DFT results

Compound & Symmetry & Case & Method & Remark & Result \\
\hline
gas-phase dissociative ionization e⁻ + SnMeCl2 → SnCl2⁺ + CH3 + 2 e⁻ & - & - & B2GP-PLYP-D3(BJ)//ωB97X-D3(BJ) & not checked against measurements & thermochemical threshold at 0 K 10.83 eV \\
AuCd$_3$ & P6$_3$cm, #185 & r2SCAN-optimized geometry & r2SCAN+SOC & - & mean Fermi velocity v$_F$ 11.8 ×10⁵ m/s \\
clean (0001) facet of Ru & - & reaction [C4H7O]* + Hf(OtBu)4 → OtBu* + [C4H7O]Hf(OtBu)3* (Hf(OtBu)4 = tetrakis(tert-butoxo)hafnium) at a full inhibitor layer of butanal (bound by butanal → C4H7O* + ½ H2; 3.8 per nm²), less one molecule per cell,, 1.57 nm² periodic slab, gas held at 10 Pa & transition-state theory on optB88-vdW//r2SCAN+rVV10 & not checked against measurements; with estimated vibrations & log10(k/s⁻¹) from the adsorbed state at 250 °C -12.1 \\
Ga- and F-doped o-ZrO$_2$ (Pca2₁), Ga on 3.12% of cation sites and F on 1.56% of anion sites & - & zero pressure, one Zr$_{31}$GaO$_{63}$F SQS & DFT-LDA & not checked against measurements & unit-cell edge length a 5.214 angstrom; lattice constant b 5.012 angstrom; cell parameter c 5.028 angstrom \\
amorphous InGaZnO$_4$ & - & Zn atom (bonded to 5 O; 3.39 Å from the defect) at an O vacancy (charge +2; the missing O was bonded to 2 In, 1 Ga and 1 Zn; nearest metals Ga at 2.2 Å, Zn at 2.4 Å, In at 2.4 Å, In at 3.0 Å and Zn at 3.4 Å) & HSE06 on r2SCAN geometries & such values missed their lab check; a learned potential made the glass & nuclear quadrupole coupling constant C_Q of ⁶⁷Zn 15.4 MHz \\
Na + In system (two neutral atoms in free space) & - & lowest electronic state found, head-on collision, vs. center-of-mass energy & scalar-relativistic MP2 & not checked against measurements & minimum approach distance at an energy of 1000 eV 0.508 angstrom; minimum approach distance at an energy of 3000 eV 0.3382 angstrom \\
N-covered (12.1 atoms/nm²), Al/Sc-terminated Al$_3$Sc(111) surface with one Cl adatom added & - & 1.16 nm² surface supercell & optB88-vdW//rev-vdW-DF2 & the same calculation in rev-vdW-DF2 missed its lab check on clean surfaces; the surface itself rearranges; the layer rearranges into a lower form than its reference; the layer has a lower arrangement that the search missed; may include a further rebuilding of the surface & adsorption energy (negative values indicate binding) -4.75 eV; adsorption energy penalty vs. the clean surface (positive = weaker binding) -0.73 eV \\
amorphous SiO2 with 4.1 OH per nm² & - & C atom (in C4H12N, which has no bond to the surface; bonded to 3 H and C; one of 3 alike) of reacted tBuNH2 (turned into C4H12N (with H from the slab, with no bond to the surface)), coverage 0.69 per nm² & r2SCAN ΔSCF on r2SCAN+rVV10 geometries & not checked against measurements; one small patch, and a learned potential made the glass; the surface is metastable, as it has a lower form; other products may be lower & core-level C 1s binding-energy shift (relative to C bonded to 3 H and C in gaseous tBuNH2) 0.42 eV; initial-state part of the C 1s shift (relative to C bonded to 3 H and C in gaseous tBuNH2) 1.12 eV; final-state (screening) part of the C 1s shift (relative to C bonded to 3 H and C in gaseous tBuNH2) -0.70 eV \\
vacuum-separated ZrO$_2$ (010) slab containing 6 cation planes and constructed from the non-centrosymmetric orthorhombic structure (space group Pca2_1) & - & polar axis along c, 2 NH$_3$ adsorbed on each surface per 27 Å² cell & r2SCAN+rVV10 & not checked against measurements; sensitive to the arrangement of H & magnitude of the vacuum-level offset between the two faces 0.00 eV; ionisation energy minus that of the adsorbate-free film (taken from the bulk valence band edge, mean of both sides) -2.32 eV \\
gas-phase ion-pair formation e⁻ + CrO2HEt → CrO2H⁻ + C2H5⁺ + e⁻ & - & - & CCSD(T)//ωB97X-D3(BJ) & not checked against measurements; some of this molecule's thresholds have a large triples correction & thermochemical threshold at 0 K 7.95 eV \\
O + K system (two neutral atoms in free space) & - & lowest electronic state found, head-on collision, vs. center-of-mass energy & scalar-relativistic CCSD(T) & not checked against measurements & minimum approach distance at an energy of 1 eV 1.531 angstrom; minimum approach distance at an energy of 3 eV 1.422 angstrom; minimum approach distance at an energy of 10 eV 1.195 angstrom; minimum approach distance at an energy of 30 eV 0.969 angstrom; minimum approach distance at an energy of 100 eV 0.749 angstrom; minimum approach distance at an energy of 300 eV 0.559 angstrom \\
the gas-phase reaction InH2(SiH3) → InH(SiH3) + H & - & - & a collision-limit estimate on PBE0-D3(BJ) & not checked against measurements & log10 of the upper limit to the high-pressure-limit rate constant (s⁻¹) at 200 °C -15.1; log10 of the upper limit to the high-pressure-limit rate constant (s⁻¹) at 300 °C -9.7; log10 of the upper limit to the high-pressure-limit rate constant (s⁻¹) at 400 °C -5.9 \\
Hf$_{0.5}$Zr$_{0.5}$O$_2$ (polar orthorhombic Pca2₁) doped with Ni on 9.38% of the cation sublattice and charge-balanced by vacancies on 4.69% of O sites & - & σ = 0, Zr$_{15}$Hf$_{14}$Ni$_3$O$_{61}$ SQS (one configuration), lowest path found for P reversal of 32 f.u., no constraint on the path & DFT-LDA & not checked against measurements & ferroelectric switching energy barrier 48.8 meV per formula unit \\
clean GaAs (110) facet & - & reaction SiH4(g) → SiH3* + H* (dissociative adsorption; SiH3 goes to the As atom and H to the Ga atom) at two top atoms that surface each other across a trough (bare Ga and bare As), surface cell area 1.35 nm² & ωB97M-V//r2SCAN+rVV10 & r2SCAN+rVV10 missed its lab check on barriers & surface reaction barrier from the adsorbed reactant, E$_{act}$ 0.66 eV; energy of the transition state above the separated reactants 0.27 eV; barrier for the reverse reaction 0.55 eV; overall energy barrier (largest rise from any state to a later one) 0.66 eV \\
InSb & F$\bar{4}$3m, #216 & (111) coherent twin boundary, rotational twin, in-plane biaxial tension, ε = +2%, periodic array with 34 Å spacing & r²SCAN & not checked against measurements & calculated BGN 0.160 eV; valence band edge shift with respect to the perfect crystal 0.152 eV; conduction band offset relative to the perfect crystal (positive upward) -0.008 eV \\
F_O in amorphous In-Ga-Zn-O (In:Ga:Zn = 1:1:4) & - & averaged over sites, Fermi level at E$_C$, chemical potentials from ½F$_2$ and ½O$_2$ & HISS & a learned potential made the glass; not checked against measurements & E$_{form}$, charge state +1 -0.44 eV \\
rearranged bare monoclinic HfO$_2$(001) after adsorption of 2.8 HCl/nm² & - & surface unit cell of 1.05 nm² & r2SCAN+rVV10 & - & broken backbonds per supercell 0.0 \\
H-covered Ge(110) & - & reaction H* + H* → H2(g) (recombinative desorption) at two top atoms that surface each other across a trough (Ge-H and Sn-H), 1.36 nm² cell & RPBE//r2SCAN+rVV10 & r2SCAN+rVV10 missed its lab check on barriers & activation energy barrier (E$_a$) 0.97 eV; ΔE‡_rev (adsorbed products) 0.20 eV; overall energy barrier including desorption (largest rise from any state to a later one) 0.97 eV \\
BHCl adsorbed on the Co(0001) surface & - & - & optB88-vdW//rev-vdW-DF2 & the same calculation in rev-vdW-DF2 missed its lab check & energy of formation from BH$_3$(g), HCl(g) and H$_2$(g) -2.36 eV \\
Si DB backed by three Si atoms near the Si(001)/Al$_2$O$_3$ interface & - & 0.5 Å into the Si from interface 2, the lower (001) face of Si against Al2O3, total charge 0, reaction: Si• + HF → Si-F + H & HISS & one path at one site in one model; the released atom ends up bonded, not free; an end point may not be fully relaxed; the path dips below its end; the products have a lower arrangement; not checked against measurements & energy of the final state with respect to the neutral dangling bond plus free HF -0.38 eV \\
gas-phase dissociative electron attachment e⁻ + Pt(CO)2(NCMe) → Pt(CO)2⁻ + MeCN & - & NCMe: acetonitrile & B2GP-PLYP-D3(BJ)//ωB97X-D3(BJ) & not checked against measurements & thermochemical threshold at 0 K -0.42 eV \\
S incorporated on an interfacial Ru lattice site in a commensurate RuAl(110)/Ti(0001) heterostructure & - & areal solute density 1/1.26 nm⁻², commensurate 10:18 surface cells, θ = 5.3°, ε(Ti) = -2.2%, -4.2% & GGA-PBEsol & the same calculation in r2SCAN missed its lab check; an idealized interface, with no sites tried inside the Ti; the conductor would break within itself first & Rice-Wang ΔW$_{sep}$ per solute, solute retained on the cleaved Ti surface (< 0 embrittling) -3.05 eV \\
Si$_{42}$C$_{10}$O$_{64}$ model of amorphous silicon oxycarbide containing 9 at.% carbon and no hydrogen & - & one Kr atom, transition state with closest guest–host pair Kr···O at 2.66 Å, in one cell's bottleneck, bounded by a ring of 9 Si plus 9 O and centred 2.46 Å from the nearest atom of the glass without the guest & r2SCAN+rVV10 & the glass is a bond-switching model & Bader topological charge of Kr 0.02 e; maximum atomic displacement of the glass 0.35 angstrom; distortion energy of the glass matrix 0.37 eV \\
non-crystalline Si$_3$N$_4$ with 4.3 surface NH$_2$ and 4.3 surface NH per square nanometer & - & reaction Mo(CO)6 → Mo(CO)5* + CO at a full inhibitor layer of benzotriazole (bound by benzotriazole + NH2* → C6H4N3* + NH3; 3.4 per nm²), less one molecule per cell,, 1.16 nm² periodic slab, gas held at 10 Pa & transition-state theory on ωB97M-V//r2SCAN+rVV10 & not checked against measurements; its edge-sharing tetrahedra may be unusually reactive; one patch of a glass that a learned potential made; the slab has a lower form; with estimated vibrations & log10(k/s⁻¹) from the adsorbed state at 250 °C -3.1 \\
Si(100)-(2×1):H with H–Si–Si–H dimers & - & Zr atom (in Cl3Zr; bonded to 3 Cl, and to Si of the surface) of the adsorbed product of the step Si-H* + ZrCl4 → Si-ZrCl3* + HCl, adsorbed at a surface density of 0.85 × 10¹⁴ per cm² & HSE06 ΔSCF on r2SCAN+rVV10 geometries & its lab check passed, but had no case like this; its calibration, in a metal, may not carry over; the product may have lower forms; less sure, as electrons probably drifted into a level that the hole pulls down; less sure for a transition metal in a compound & BE(Zr 3d5/2) relative to E$_{vac}$ of the surface prior to adsorption (single-line experimental calibration) 186.32 eV \\
(NH$_2$ + H)/AlN(10$\bar{1}$0) at full coverage (one NH$_2$ atop each surface Al, one H atop each surface N) & - & band of the scissor of NH2 bonded to Al (6 modes per cell) at the reacting site before the step N-H* + HfCl4 → N-HfCl3* + HCl, 0.9 nm² supercell & rev-vdW-DF2 & not checked against measurements & IR intensity per cell with the field normal to the surface 96 km/mol \\
bixbyite In2O3 & Ia-3 & vacancy of O, charge +2 & r²SCAN & such values missed their lab check & O 1s binding energy shift from the defect-free crystal in the initial-state approximation, for one atom 2.6 Å from the defect centre (lower value of 2 site types at this distance) 1.14 eV; O 1s BE shift vs. defect-free bulk in the initial-state approximation (single atom 2.6 Å from the defect centre, higher-valued of 2 environments at this distance) 1.29 eV; initial-state O 1s core-level binding-energy shift relative to the perfect crystal, averaged over 2 atoms 2.7 Å from the defect center 1.15 eV; O 1s binding energy shift relative to defect-free bulk in the initial-state approximation (single atom 2.8 Å from the defect centre) 0.99 eV; initial-state O 1s core-level binding-energy shift relative to the perfect crystal, averaged over 4 atoms 3.3 Å from the defect center 0.78 eV; initial-state O 1s core-level binding-energy shift relative to the perfect crystal, averaged over 2 atoms 3.6 Å from the defect center 0.70 eV \\
Ni + Ta system (two neutral atoms in free space) & - & ΔE = E$_{pair}$ − ΣE_atom, lowest electronic state identified & scalar-relativistic PBE0 & not checked against measurements; lacks spin-orbit coupling, which matters here & interaction energy ΔE$_{int}$ at 1.6 Å 3.540 eV; interaction energy ΔE$_{int}$ at 1.8 Å -0.430 eV; interaction energy ΔE$_{int}$ at 2 Å -1.717 eV \\
bare W(110) & - & tetrakis(ethylmethylamido)hafnium adsorbed, 1.13 nm² cell & RPBE//r2SCAN+rVV10 & not checked against measurements; crowded by its periodic images & molecular adsorption energy (negative if bound) 0.44 eV \\
elementary step W(CH$_3$)$_2$* + * → W(CH$_2$)(CH$_3$)* + H* on tetragonal WSi$_2$(112) with Si termination & - & - & harmonic transition-state theory on optB88-vdW//rev-vdW-DF2 & the same calculation in rev-vdW-DF2 missed its lab check on barriers; the barrier may be too low, as DFT didn't follow the whole path & log10 of the forward rate coefficient in s⁻¹ at 200 °C 7.1; log10 of the forward rate coefficient in s⁻¹ at 300 °C 8.1; log10 of the forward rate coefficient in s⁻¹ at 400 °C 8.9; log10 of the reverse rate constant in s⁻¹ at 300 °C, per site at unit coverages 3.9 \\
Sr2Au6Zn3 & R-3c & r2SCAN structure & HSE & - & mean Fermi velocity v$_F$ 7.87 ×10⁵ m/s \\
MoSi$_2$ & I4/mmm, #139 & freestanding 0.45 nm thick membrane with (110) surface orientation, made, number of atomic layers: 2, T: 300 K, transport axis: [1$\bar{1}$$\bar{1}$] & RPBE on rescaled r2SCAN geometries & not checked against measurements & Sharvin conductance per width G$_{Sh}$/W at a Fermi-level offset of -0.2 eV 6.38 G₀/nm; Sharvin conductance per width G$_{Sh}$/W at a Fermi-level offset of -0.1 eV 5.39 G₀/nm; Sharvin conductance per width G$_{Sh}$/W at a Fermi-level offset of +0.1 eV 3.84 G₀/nm; Sharvin conductance per width G$_{Sh}$/W at a Fermi-level offset of +0.2 eV 4.04 G₀/nm \\